First-principles data

formula, symmetry, observed, method, K_0 [GPa]
silicon nitride, Pnma, "Si3N4 (β, P63/m): bulk modulus 234 GPa (ceramic, hot-pressed, textured)", r²SCAN, 279